{"formula": "three-coordinate oxygen vacancy neighboring lanthanum in the polar HfO2 polymorph at a relative chemical potential Δμ(O) of −3 eV", "xc": "r²SCAN (Freysoldt)", "remark": "Fermi level 2 eV below the conduction edge", "energy cost of forming the defect [eV]": 2.76}